Task: estimate the rev-vdW-DF2 result for one Sn atom replacing one Si atom 0.4 Å under the Si-terminated (101̄2) face of NbSi₂ (remark: this method missed its lab check on pure metals).
Answer: substitution energy (Sn taken from solid α-Sn, Si returned to solid Si) -0.24 eV and segregation energy (from the like site 4.1 Å deep, negative if this site is favored) -1.70 eV

Q: What does BEEF-vdW on rescaled rev-vdW-DF2 geometries give for substitutional Zn at a site 3.0 Å below the Mo(100) surface (remark: the same calculation in rev-vdW-DF2 missed its lab check on pure metals)?
A: The substitution energy (Zn taken from solid Zn, Mo returned to solid Mo) is 0.45 eV and the segregation energy (from the like site 4.6 Å deep, negative if this site is favored) is -0.43 eV.

Task: estimate the RPBE on rescaled rev-vdW-DF2 geometries result for Sc in place of one Si atom in the top plane of the Si-terminated C54-TiSi2(111) surface (axes a < b < c) (remark: the same calculation in rev-vdW-DF2 missed its lab check on pure metals; the clean surface is partly reconstructed).
Answer: substitution energy (Sc taken from solid Sc, Si returned to solid Si) 0.19 eV and segregation energy (from the like site 4.4 Å deep, negative if this site is favored) -0.83 eV

Task: estimate the r2SCAN+rVV10 on rescaled rev-vdW-DF2 geometries result for Ta in place of one Mo atom 4.6 Å below the Si-terminated hexagonal MoSi2(10-11) surface (remark: the same calculation in rev-vdW-DF2 missed its lab check on pure metals).
Answer: substitution energy (Ta taken from solid Ta, Mo returned to solid Mo) 0.09 eV

Q: What does RPBE on rescaled rev-vdW-DF2 geometries give for one copper atom incorporated on the nickel sublattice of NiSi at 5.0 Å below the Ni/Si-terminated (010) face (axes b < a < c) (remark: the same calculation in rev-vdW-DF2 missed its lab check on pure metals)?
A: The substitution energy (Cu taken from solid Cu, Ni returned to ferromagnetic solid Ni) is 1.26 eV.

Q: What does RPBE on rescaled rev-vdW-DF2 geometries give for substitutional Br at a lattice site 2.2 Å below the stepped Rh(211) surface (remark: the same calculation in rev-vdW-DF2 missed its lab check on pure metals)?
A: The substitution energy (Br taken from gaseous HBr minus ½ H2, Rh returned to solid Rh) is 3.28 eV and the segregation energy (from the like site 4.5 Å deep, negative if this site is favored) is -0.46 eV.

Task: estimate the r2SCAN+rVV10 on rescaled rev-vdW-DF2 geometries result for substitutional Sc at a site 4.2 Å below the Ru(0001) surface (remark: the same calculation in rev-vdW-DF2 missed its lab check on pure metals).
Answer: substitution energy (Sc taken from solid Sc, Ru returned to solid Ru) -0.17 eV

Q: What does r2SCAN+rVV10 on rescaled rev-vdW-DF2 geometries give for one I atom replacing one Si atom 1.4 Å under the Si-terminated (111) face of NiSi₂ (remark: the same calculation in rev-vdW-DF2 missed its lab check on pure metals; metastable, as the impurity lies over 1 eV lower away from the site)?
A: The substitution energy (I taken from gaseous HI minus ½ H2, Si returned to solid Si) is 4.62 eV and the segregation energy (from the like site 4.6 Å deep, negative if this site is favored) is -0.13 eV.

Task: estimate the rev-vdW-DF2 result for substitutional In at a site 2.1 Å below the Cu(111) surface (remark: this method missed its lab check on pure metals).
Answer: substitution energy (In taken from gaseous InH3 minus 3/2 H2, Cu returned to solid Cu) -1.63 eV and segregation energy (from the like site 4.1 Å deep, negative if this site is favored) 0.03 eV